Simulation summary

At the HISS level, Hf3ZrO8 (Amm2) (+1% biaxial strain in the (001) plane) shows a calculated lowest direct bandgap of 6.960 eV.
At the LC-ωPBE level, Cd4 S1 Se2 Te1 (Amm2, no. 38) (at 8 GPa) shows a calculated lowest direct bandgap of 5.854 eV.
According to DFT-HSE06, Al6C3N2 (R-3m) has a calculated lowest direct bandgap of 1.270 eV.
At the DFT-HSE06 level, BeCd3S4 (P-43m) shows a calculated lowest direct bandgap of 2.781 eV.
At the DFT-HSE06 level, F1 Nb2 O7 Sb1 (Cmmm, no. 65) ((001)-plane biaxial strain: +1.5%) shows a calculated lowest direct bandgap of 3.508 eV, a strain energy per atom of 8.904 meV atom⁻¹ and an average in-plane stress (σxx + σyy)/2 (tensile > 0) of 8.178 GPa.
According to DFT-HSE06, Cs2RbAsF6 (Fm-3m) (+2.4% biaxial strain in the (110) plane) has a calculated lowest direct bandgap of 5.805 eV, a strain energy per atom of 2.522 meV atom⁻¹ and an average in-plane stress (σxx + σyy)/2 (tensile > 0) of 0.884 GPa.
According to DFT-HSE06, stannite-type Cu2CdGeTe4 (ε = +2% along [001], all other strain components zero) has a calculated lowest direct bandgap of 0.611 eV.
At the DFT (LDA) level, RbZnSeH (R-3m) shows a calculated lowest direct bandgap of 1.778 eV.
At the PBEsol+D3(BJ) level, Al1 Ga7 Se5 Te3 (P3m1, no. 156) (at 2 GPa) shows a calculated lowest direct bandgap of 0.555 eV.
At the DD-r2SCANH level, F1 H4 Na5 (R-3m, no. 166) ((0001)-plane biaxial strain: -1%) shows a calculated lowest direct bandgap of 7.207 eV.
According to r2SCANh, Hg2 Rb1 Sb2 Tl1 (P-3m1, no. 164) (fixed CsTlHg2Sb2 cell) has a calculated lowest direct bandgap of 0.215 eV.
According to HSE06@PBE, ZnGaAlS4 (I-4) (at 2 GPa) has a calculated lowest direct bandgap of 4.147 eV.
According to r2SCAN+rVV10, As2 Ru2 Se1 Te1 (P-1, no. 2) has a calculated lowest direct bandgap of 1.132 eV.
At the DFT-PBEsol level, La3TaS7 (Cmcm) shows a calculated lowest direct bandgap of 0.873 eV.
At the B1WC level, Ge2SSeTe2 (P2) (on the lattice of Sn2SSeTe2) shows a calculated lowest direct bandgap of 1.230 eV and a median ħω of optical transitions of 2.610 eV.
At the HSE12 level, C6H9N3S2 (P2_1, no. 4) (+2.4% (001) biaxial strain, out-of-plane dimension fixed) shows a calculated lowest direct bandgap of 3.303 eV and a directionally averaged hole effective mass (harmonic mean) of 3.164 m₀.